- reaction Ni(iPr-amd)2* → Ni(CH3CH(CH2)NC(CH3)NCH(CH3)CH3)(iPr-amd)* + H* on Al/Ni-terminated NiAl(110) precovered with 12.2 Al per nm², 1.64 nm² cell, iPr-amd: N,N'-diisopropylacetamidinate: rev-vdW-DF2 (remark: the surface itself rearranges) C-H distance in the transition state (breaking bond) 1.52 Å, magnitude of the transition state's imaginary frequency (rigid slab) 1364 cm-1, net Bader charge on the adsorbate in the transition state -3.34 e
- the reaction CCHCHCCCHO* + O* → CCHCHCCCO* + OH* on Mo(111): harmonic transition-state theory on rev-vdW-DF2 (remark: this method missed its lab check on barriers) log10 of the forward rate constant in s⁻¹ (200 °C, per site at unit coverages) 0.3, log10 of the forward rate constant in s⁻¹ (300 °C, per site at unit coverages) 2.6, log10 of the forward rate constant in s⁻¹ (400 °C, per site at unit coverages) 4.2, log10 of the backward rate constant in s⁻¹ (300 °C, per site at unit coverages) 5.0
- bare MgO(100), C atom (in C3H9Si; bonded to 3 H and Si; one of 3 alike) of the adsorbed product of the step SiMe3(NMe2) → SiMe3* + NMe2*, coverage 0.71 per nm²: HSE06 ΔSCF on r²SCAN+rVV10 geometries (remark: not checked against measurements; the product may have lower forms) core-level C 1s binding-energy shift (relative to C bonded to 3 H and Si in gaseous SiMe3(NMe2)) -1.30 eV
- tetragonal (P42/nmc) ZrO2 with Y on 3.12% of the cation sites and V on 3.12% of the cation sites, stress-free, one quasi-random Zr30YVO64 cell: LDA (remark: not checked against measurements) mean optical permittivity 5.64